According to r2SCAN, an H atom (neighbours Zn at 1.73 Å (which has 3 O), In at 1.87 Å (3 O); nearest O at 2.65 and 2.69 Å) at an O vacancy with one H 4.3 Å away (charge +1; as H on metal; the missing O was bonded to 2 In and 1 Ga; the metals nearest to the vacant site are Ga at 1.9 Å, In at 2.4 Å, In at 2.9 Å, Zn at 3.3 Å and Zn at 4.0 Å) in a-InGaZnO4 (low density, 4.75 g/cc) (remark: such values missed their lab check, which had only other elements; a learned potential made the glass) has a ²H C_Q of 0.050 MHz and a η_Q of 0.55.

According to harmonic transition-state theory on optB88-vdW//rev-vdW-DF2, the reaction Al(CH3CH(CH2)CH3)2(Me-amd)* → Al(CH3CH(CH2)CH3)2* + Me-amd* on Al/Ru-terminated RuAl(110) (Me-amd: N,N'-dimethylacetamidinate) (remark: the same calculation in rev-vdW-DF2 missed its lab check on barriers) has a base-10 logarithm of the forward reaction rate constant in s⁻¹ at 200 °C of 8.7, a base-10 logarithm of the forward reaction rate constant in s⁻¹ at 300 °C of 9.6, a base-10 logarithm of the forward reaction rate constant in s⁻¹ at 400 °C of 10.3, a 300 °C reverse rate constant per site at unit coverages, log10(k/s⁻¹) of 8.2 and a log10 of the reactive sticking coefficient at 300 °C of 0.0.

According to RPBE, bcc Mo Σ3 (112)[1-10] symmetric tilt grain boundary containing Br solute (one segregated atom for every 0.73 nm² of boundary) (remark: only its sign in r2SCAN was checked against measurements) has a change in ideal work of separation per segregant atom, Rice-Wang thermodynamic model, segregant at its most favourable site on either fracture surface (negative if embrittling) of -5.83 eV.

At the r2SCAN level, NbAl3 in I4/mmm (D022 structure, in biaxial tension in (001), equal strains in the plane, free along its normal) shows an effective elastic constant of the slowest sound wave at a biaxial strain of 12% of 32.6 GPa.

According to HSE06 + one-dimensional multiphonon theory, the Li–Sn complex (Li_i–Sn_Hf) in m-hafnium oxide (total magnetization (μB): 0 for q = +1, 1 for q = 0) (remark: one charge is never the lowest (negative U); from an extrapolated curve; near or past the s-wave limit, so it only shows fast capture; such values missed their lab check badly, and real capture can be far faster) has an electron trapping cross-section at 300 K, direct multiphonon mechanism, trap charge +1 before capture of 7.2e-13 cm², an electron trapping cross-section at 150 K, direct multiphonon mechanism, trap charge +1 before capture of 1.6e-12 cm², an electron trapping cross-section at 450 K, direct multiphonon mechanism, trap charge +1 before capture of 4.3e-13 cm², a nonradiative electron capture coefficient at 300 K, direct multiphonon emission, for a center initially in charge state +1 of 6.8e-06 cm³/s and an activation energy of the electron capture cross-section near 300 K, charge state +1 of -0.03 eV.

According to rev-vdW-DF2, the elementary step AlH3(N(CH3)3)(ads) → AlH3(ads) + N(CH3)3(ads) on Ru(0001) bearing a F precoverage of 11.8 nm⁻² (in-plane cell area 1.02 nm²) (remark: this method missed its lab check on clean surfaces' barriers; any barrier to entering the layer is left out; only an estimate, as no saddle converged) has a transition-state energy relative to the gas-phase reactant of -1.71 eV.

At the PBEsol ΔSCF on r2SCAN+rVV10 geometries level, a surface Si atom (bonded to H and 2 Si, and to N of the adsorbate; 0.1 Å above the adsorbate-free surface's top heavy atom) beside intact adsorbed NH2 on Si(100)-(2×1), with one H on each dimer atom (coverage 0.85 per nm²) (remark: its lab check passed, but had no case like this; at best metastable, as a reacted form is lower; a bond of the surface opens) shows a BE(Si 2p3/2) relative to E_vac of the surface prior to adsorption (single-line experimental calibration) of 104.59 eV and a Si 2p3/2 binding energy shift relative to the substrate peak of 0.60 eV.

According to PBEsol, the band of the bend of NH bonded to two Si (the higher in wavenumber of 2 such; 3 modes per cell) at the reacting site after the step N-H* + SiHCl3 → N-SiHCl2* + HCl on (0001) face of beta-Si3N4 carrying 6.0 NH2 sites and 6.0 NH sites per nm² (in-plane cell area of 1.5 nm²) (remark: not checked against measurements; the product may have lower forms) has an IR intensity per cell with the field normal to the surface of 150 km/mol.

At the r2SCAN level, the interfacial B interstitial in the coincidence cell of tetragonal WSi2(110) on Ta-terminated WC-type TaN(0001) (ground-state solute site, one solute per 0.71 nm² of interface, lattice-matched at 4:9 surface cells with a 0.2° twist, TaN strained by 3.1% and 2.3%) (remark: an idealized interface, with no sites tried inside the TaN) shows a distance between the boron solute and its closest silicon neighbor of 1.91 Å, a distance between the boron solute and its closest tantalum neighbor of 2.20 Å, a distance between the boron solute and its closest tungsten neighbor of 2.38 Å, a B solute charge from Bader analysis of -2.17 e and an atomic volume of the B solute (Voronoi) of 10.0 Å3.

According to r2SCAN, C on Si's site next to P on Si's site in 3C-SiC in F-43m (3C polytype, charge +1, Cs symmetry, atom: the defect's P, with 4 C as neighbours) has a maximum eigenvalue of the atom's 3×3 on-site Hessian block (all other atoms frozen) of 30.9 eV/Å², an on-site IFC (intermediate axis, other atoms fixed) of 29.8 eV/Å² and a smallest eigenvalue of the on-site force-constant matrix with all other atoms held fixed of 26.3 eV/Å².

At the r2SCAN+rVV10//rev-vdW-DF2 level, SiH2I2 adsorbed on Si-terminated NbSi2(10-12) with 13.7 × 10¹⁴ atoms/cm² of predeposited Si (in-plane cell area 1.53 nm²) (remark: the same calculation in rev-vdW-DF2 missed its lab check on clean surfaces; the layer has a lower arrangement that the search missed) shows a ΔE_ads (negative for stable adsorption) of -0.63 eV.

At the HSE06 level, oxygen vacancy near the Si4O5N2/Si(001) interface (within a-Si4O5N2, 4.7 Å beyond interface 1, first shell of 2 Si) (remark: one site in one model; the defect moves or rebonds away from this site; its rebonding leaves an atom further out short of a bond; this method missed its lab check) shows an ε(+1/0) − E_VBM, Si of 0.42 eV, an E_c − E(+1/0), Si of 0.70 eV, a defect level (+1/0) above E_V of a-Si4O5N2 of 2.77 eV and a (+1/0) charge transition level below the CBM of amorphous Si4O5N2 of 3.23 eV.

At the r2SCAN ΔSCF level, Os replacing Si (Os_Si) in zincblende Si0.5Ge0.5 (an ordered alloy, charge 0, atom: Ge with 1 Os at 2.38 Å and 3 Si at 2.41 to 2.42 Å, 2.4 Å from the defect) (remark: such values missed their lab check; metastable, as the same atoms form a lower defect; one k-point can split like atoms by about 0.3 eV) shows a Ge 2p BE shift vs. pristine crystal of -0.28 eV, a Ge 2p initial-state CLS vs. defect-free bulk of -0.24 eV and a final-state term of the Ge 2p CLS (referenced to the defect-free bulk) of -0.04 eV.

According to optB88-vdW//rev-vdW-DF2, the conversion of adsorbed CCHCHCHCC and adsorbed oxygen into adsorbed CCCHCHCC and adsorbed OH on Ir(100) (remark: not checked against measurements) has a reaction energy relative to isolated adsorbed species, without coadsorbate interactions of -0.35 eV.

According to r2SCAN, a CuInP2S6-type AgAlP2Se6 monolayer (upward dipole, relaxed starting from a polar structure) (remark: not checked against measurements; it has no polar well) has an in-plane lattice constant of 6.373 Å, a thickness between the outermost atomic planes of 3.40 Å and an electric potential of the vacuum above relative to the vacuum below of 0.001 V.

At the LDA level, polar orthorhombic (Pca21) Hf0.5Zr0.5O2 with Zn on 3.12% of the cation sites and compensating vacancies on 1.56% of the O sites ((111) film at +2% biaxial strain, one quasi-random Zr16Hf15ZnO63 cell) (remark: not checked against measurements) shows a mean static dielectric constant at fixed strain of 25.7, an out-of-plane static dielectric constant at fixed strain of 25.1, an orientationally averaged ε_∞ of 5.28, a static dielectric tensor component ε_11 at fixed strain, with 1 along the long axis a of 21.5, a static dielectric constant along b at fixed strain of 27.8 and a static dielectric constant along the polar c axis at fixed strain of 27.7.